Simulation summary

B-doped SiGe (F-43m, 6.25% of Ge sites substituted, 1.5×10²¹ cm⁻³), ordered alloy, periodic dopants in charge state q = 0, undoped lattice parameters from r2SCAN, w/o SOC
functional: TASK on r²SCAN geometries
remark: not checked against measurements
band velocity relative to the undoped band's (corrected for the array's band folding, at the Fermi surface): 0.99
spectral weight kept by the unfolded band (at the Fermi surface): 98 %
share of the band on B (at the Fermi surface): 2.7 %
share of the band on the replaced atom before doping (at the Fermi surface): 3.8 %

CaCu4In (F-43m)
functional: RPBE
remark: not checked against measurements
squared Drude plasma energy: 26.0 eV²

NH3 on Ge(100)-(2×1) where every dimer carries one SH on one atom and one H on the other, the SH always on the same side of the row, non-dissociative adsorption, θ = 0.78 nm⁻²
functional: r²SCAN+rVV10
remark: not checked against measurements
adsorption energy (negative if bound): -0.43 eV

beryllium–chlorine neutral-atom pair in isolation, Be → Cl (at rest), vs. E_lab, classical scattering on the repulsive part of V(r), lowest state found
functional: scalar-relativistic r²SCAN
remark: not checked against measurements
nuclear stopping cross section (at 125 eV): 73.4 eV Å²
nuclear stopping cross section (at 376 eV): 102 eV Å²
nuclear stopping cross section (at 1254 eV): 132 eV Å²
nuclear stopping cross section (at 3763 eV): 134 eV Å²

clean C54-TiSi2(001), Si atom (bonded to 3 C and Cl) of intact adsorbed SiMe3Cl, surface concentration Γ = 0.64 nm⁻²
functional: r²SCAN on r²SCAN+rVV10 geometries
remark: the thin slab distorts; the surface is metastable, as it has a lower form; at best metastable, as a reacted form is lower
Bader charge of Si (ground state): 2.78 e
Bader charge of Si (with the core hole, counting its charge): 1.75 e
adsorbate's gain of Bader electrons with the core hole (which overstates the charge transfer): 0.65

splitting of surface-bound MoO(N(CH3)2) into surface-bound MoO and N(CH3)2 fragments on the (321) face of molybdenum
functional: harmonic transition-state theory on r²SCAN+rVV10//rev-vdW-DF2
remark: the same calculation in rev-vdW-DF2 missed its lab check on barriers
log10 of the forward rate constant in s⁻¹ (200 °C): 6.4
log10 of the forward rate constant in s⁻¹ (300 °C): 7.6
log10 of the forward rate constant in s⁻¹ (400 °C): 8.4
log10 of the backward rate constant in s⁻¹ (300 °C, per site at unit coverages): 2.6

wurtzite AlN (P63mc, #186), K_Al, charge state -2, free-carrier scattering neglected, defect concentration 1 × 10²⁰ cm⁻³, directionally averaged
functional: HSE06 (partly with r²SCAN force constants) + T-matrix and Boltzmann transport
remark: the same calculation in r2SCAN missed its lab check on dopants that give free carriers; the defect's scattering is probably a little low
lattice thermal conductivity at 300 K (with only the defect's force-constant change): 130 W/(m K)

amorphous InGaZnO_x (In/Ga/Zn molar ratio 3/1/1), O atom (neighbours Zn at 1.99 Å (which has 4 O), In at 2.12 Å (6 O), In at 2.16 Å (5 O), In at 2.34 Å (5 O); 2.47 Å from the defect) at interstitial H (charge -1; as H on metal; nearest metals In at 1.9 Å, In at 2.1 Å, In at 2.9 Å, In at 3.2 Å and In at 3.7 Å)
functional: LAK on r²SCAN geometries
remark: such values missed their lab check; a learned potential made the glass; usually not the lowest form at this charge; includes a lasting rearrangement of the glass
quadrupole coupling C_Q of ¹⁷O: 4.24 MHz
field-gradient asymmetry η: 0.10

ligand substitution [Ce(HO2)(H2O)7]³⁺ + HO2⁻ → [Ce(HO2)2(H2O)5]²⁺ + 2 H2O in water, ligand, in any protonation state: peroxide
functional: r²SCAN-D4/SMD//B3LYP-D4 with no outer waters
remark: the same calculation in ωB97M-V/SMD missed its lab check; the method's mean absolute error on like measurements is 8.8 log units
log10 of the binding constant at 25 °C: 23.9

V_O containing one H in amorphous In_4Ga_2Zn_3O_x, site-averaged value
functional: HSE06 + transition-state theory with r²SCAN prefactors
remark: a learned potential made the glass; not checked against measurements; in r2SCAN it would probably ionise first at some sites
log10 of the lowest-barrier hop's rate per second (charge +1, from H on metal to a hydroxyl, at 100 °C): -1.5
log10 of the lowest-barrier hop's rate per second (charge +1, from H on metal to a hydroxyl, at 250 °C): 2.7
log10 of the lowest-barrier hop's rate per second (charge +1, from H on metal to a hydroxyl, at 400 °C): 5.1

the gas-phase reaction MoCl5 + cyclo[OSiH2OSiH2] → Mo(OSiH2OSiH2Cl)Cl4, second reactant: a molecular model of a siloxane ring of two Si; surface modeled: silica
functional: transition-state theory with Eckart tunneling on ωB97M-V//ωB97X-D3(BJ)
remark: not checked against measurements; overstated, as the saddle lies below the reactants
log10 of the rate constant in cm³ molecule⁻¹ s⁻¹ (100 °C, high-pressure limit): -10.0
log10 of the rate constant in cm³ molecule⁻¹ s⁻¹ (200 °C, high-pressure limit): -10.9
log10 of the rate constant in cm³ molecule⁻¹ s⁻¹ (300 °C, high-pressure limit): -11.6
log10 of the rate constant in cm³ molecule⁻¹ s⁻¹ (400 °C, high-pressure limit): -12.0

amorphous oxide of In and Zn in the atomic ratio 5:1, In atom (neighbours O at 2.06, 2.07, 2.13 and 2.16 Å; H at 1.83 Å; nearest metal Zn at 3.04 Å; 1.83 Å from the defect) at an O vacancy holding two H (charge 0; as two H on metals; the missing O was bonded to 3 In; nearest metals In at 2.0 Å, In at 2.1 Å, In at 2.3 Å, In at 2.8 Å and In at 3.3 Å)
functional: r2SCAN
remark: such values missed their lab check, which had only other elements; a learned potential made the glass
quadrupole coupling C_Q of ¹¹⁵In: 291 MHz
field-gradient asymmetry η: 0.70

abstraction WOCl4(g) + CH3(g) → WOCl3(g) + CH3Cl(g)
functional: ωB97X-D3(BJ)
reaction entropy at 298 K and 1 bar: 35.3 J/(mol K)
zero-point contribution to the reaction enthalpy: 16.3 kJ/mol

gaseous GaH3(thf), name: trihydrido(tetrahydrofuran)gallium
functional: B2GP-PLYP-D3(BJ)//ωB97X-D3(BJ)
remark: not checked against measurements; the ion is at best metastable; a dipole-bound anion wouldn't show in this basis
adiabatic electron affinity (the anion is in loosely held pieces): -0.27 eV

reaction O2* → 2 O* on Sc/Si-terminated ScSi(010) (axes c < a < b)
functional: RPBE//rev-vdW-DF2
remark: the program warned about an electronic state; it probably has a faster way to split
activation barrier from the adsorbed reactant: 0.37 eV
energy of the transition state relative to the gas-phase reactant: -3.06 eV

Cl-covered Si(001)-2×1, strained by +1.5% in its plane, reaction H2(g) + Cl* → H* + HCl(g) (exchange with a surface group; the two bonds swap partners) at a surface Si atom, 2.44 nm² cell
functional: transition-state theory on ωB97M-V//r²SCAN+rVV10
remark: not checked against measurements
log10 of the rate of crossing the barrier in s⁻¹ (from the gas at 1 Torr, per free site, 400 °C): -10.8
log10 of the rate of crossing the barrier in s⁻¹ (from the gas at 1 Torr, per free site, 600 °C): -7.3
log10 of the rate of crossing the barrier in s⁻¹ (from the gas at 1 Torr, per free site, 800 °C): -5.2
log10 of the rate of crossing the barrier in s⁻¹ (from the gas at 1 Torr, per free site, 1000 °C): -3.6

Os4Al13 (C2/m, #12), r2SCAN-relaxed structure, b < c < a
functional: HSE06 + Boltzmann transport with a constant mean free path
remark: the same calculation in r2SCAN missed its lab check; so anisotropic that a polycrystal's value can lie far from the mean
apparent carrier density from the size of the mean Hall coefficient at 295 K: 0.741 ×10²² cm⁻³
Hall mobility at 295 K per nm of mean free path: 3.24 cm²/(V s)

amorphous SiO2 with 4.1×10¹⁴ OH/cm², reaction O-H* + WCl5 → O-WCl4* + HCl at a full inhibitor layer of bis(dimethylamino)dimethylsilane (bound by SiMe2(NMe2)2 + H* → SiC4H12N* + C2H7N; 2.1 per nm²), less one molecule per cell,, supercell area of 1.45 nm²
functional: r²SCAN+rVV10
remark: one patch of a glass that a learned potential made; the reference layer relaxed to a lower form; the slab has a lower form
reacting H-Cl distance at the transition state: 1.45 Å
reacting W-O distance at the transition state: 2.02 Å
reacting O-H distance at the transition state: 1.36 Å
reacting W-Cl distance at the transition state: 2.63 Å

thermal ALD of Ru on Ru(0001) from Ru(dmpd)2, then O3, then H2, doses: 10 Pa for 2 s then 100 Pa for 10 s then 100 Pa for 10 s, with 5 s purges, dmpd: 2,4-dimethylpentadienyl
functional: a mean-field microkinetic model on r²SCAN+rVV10//rev-vdW-DF2 (worse than guessing on published processes)
remark: this model missed its lab check; the model has no sink for the precursor's carbon, so any that stays limits growth; no sign that the precursor is stable
highest temperature of the ALD window (scanned from 50 to 400 °C): 400 °C

the gas-phase dissociation InMe(NH3) → In(NH3) + CH3
functional: PBE0-D3(BJ)//ωB97X-D3(BJ)
remark: not checked against measurements
bond dissociation energy at 0 K: 2.18 eV

reduced-density amorphous InGaZnO4 (ρ = 4.75 g cm⁻³), In atom (bonded to 4 O and 1 H; to 5 O without the defect; 1.91 Å from the defect) at an O vacancy holding one H (charge -1; as H on metal; the missing O was bonded to 2 In and 1 Ga; nearest metals Ga at 1.7 Å, In at 1.9 Å, Ga at 3.3 Å, Zn at 3.6 Å and In at 3.7 Å)
functional: r2SCAN
remark: not checked against measurements; a learned potential made the glass; it may ionize in a larger cell; metals trap two of the electrons, and in HSE06 such forms are almost never as stable as charge +1; without the cell's charged background, about 0.2 eV higher per unit of positive charge; with the core hole its sign may differ
initial-state In 1s binding-energy shift (relative to its element's mean in the defect-free film): 0.09 eV
initial-state In 1s binding-energy shift (relative to the same atom without the defect): 0.37 eV

the gas-phase dissociative electron attachment e⁻ + ZnEt(OH) → Zn(OH) + C2H5⁻
functional: PBE0-D3(BJ)//ωB97X-D3(BJ)
remark: not checked against measurements
thermochemical threshold energy at 0 K: 3.24 eV

Li2Rh3B2 (Pbam, #55), r²SCAN meta-GGA geometry, axes labelled b, a, c from longest to shortest
functional: LAK
mean Fermi velocity: 6.80 ×10⁵ m/s

OH-covered Cu2O(100) (5.6 bridging OH per nm²), a model for native Cu oxide, reaction AcOH → OAc* + H* (by O-H scission; AcOH = acetic acid), 1.43 nm² supercell, gas pressure 10 Pa
functional: transition-state theory on HSE06-D3(BJ)//r²SCAN+rVV10
remark: r2SCAN+rVV10 missed its lab check on sticking probabilities; the product can fall back, so it assumes a further step that takes 1 s; with estimated vibrations
log10 of the net rate per site in s⁻¹, ignoring competing reactions (150 °C): -8.2
log10 of the net rate per site in s⁻¹, ignoring competing reactions (250 °C): -9.3
log10 of the net rate per site in s⁻¹, ignoring competing reactions (350 °C): -10.0
log10 of the net rate per site in s⁻¹, ignoring competing reactions (450 °C): -10.5

β-Si3N4(0001) surface terminated with 6.0 OH nm⁻² and 6.0 NH nm⁻², reaction O-H* + Hf(NMe2)4 → O-Hf(NMe2)3* + HNMe2 (Hf(NMe2)4 = tetrakis(dimethylamido)hafnium) at a full inhibitor layer of (dimethylamino)trimethylsilane (bound by SiMe3(NMe2) + H* → SiC3H9* + C2H7N; 2.0 per nm²), less one molecule per cell,, 1.50 nm² supercell, gas pressure 10 Pa
functional: transition-state theory on r²SCAN+rVV10
remark: not checked against measurements; from a constrained structure, not a true saddle; the slab has a lower form; with estimated vibrations
log10 of the net rate per site in s⁻¹, ignoring competing reactions (150 °C): 4.1
log10 of the net rate per site in s⁻¹, ignoring competing reactions (250 °C): 4.1
log10 of the net rate per site in s⁻¹, ignoring competing reactions (350 °C): 4.0

N vacancy near the interface of Si3N4 on the polar faces of GaN, interface 1, GaN (0001) (Ga face)/amorphous Si3N4, d = 3.4 Å into the Si3N4, site bonded to 3 Si atoms
functional: r2SCAN
remark: one site in one model; the same calculation in HSE06 missed its lab check
transition level above valence band of GaN (+1/0): 2.10 eV

gas-phase dissociative ionization e⁻ + MnMe(CO)2 → Mn(CO)2 + CH3⁺ + 2 e⁻
functional: r²SCAN-D4//ωB97X-D3(BJ)
remark: not checked against measurements
thermochemical threshold energy at 0 K: 11.71 eV

4H-SiC (P63mc), Ti on Si's site next to interstitial C, 4H polytype, charge 0, Cs symmetry, local vibrational mode: the 2nd highest of 3, an asymmetric Si-C-Ti stretch
functional: HSE06 at r²SCAN's lattice
remark: may lie within the host's longitudinal optical band
harmonic wavenumber: 998 cm-1

bare Rh(111), Hf atom (bonded to 4 Cl, and to 3 Rh of the surface) of intact adsorbed HfCl4, coverage 1.01 per nm²
functional: RPBE ΔSCF on r²SCAN+rVV10 geometries
remark: not checked against measurements; less sure for a transition metal in a compound
core-level Hf 4f7/2 binding-energy shift (relative to Hf bonded to 4 Cl in gaseous HfCl4, after adding the adsorbate-free surface's work function): -3.46 eV

gas-phase dissociative electron attachment e⁻ + Si(NMe2)4 → Si(NMe2)3⁻ + NMe2
functional: ωB97M-V//ωB97X-D3(BJ)
remark: not checked against measurements
thermochemical threshold energy at 0 K: 3.18 eV

threefold-coordinated Si atom bonded to two Si and one O, close to the interface of HfO2/SiO2 on Si(001), 0.5 Å into the Si from interface 4, the lower (001) face of Si against SiO2, total charge -1, reaction: Si-H + H in a bond of the channel → bare Si + H2
functional: HISS
remark: one path at one site in one model; the bonds that change differ from those named; the same calculation in HSE06 missed its lab check
energy of the initial state relative to the neutral dangling bond alone, H2 in the gas and an electron at the conduction edge of Si: -0.87 eV
energy of the transition state relative to the neutral dangling bond alone, H2 in the gas and an electron at the conduction edge of Si: 0.91 eV

bond scission of adsorbed BF2 that gives BF* and F* on iridium (211)
functional: RPBE//rev-vdW-DF2
activation barrier from the adsorbed reactant: 1.04 eV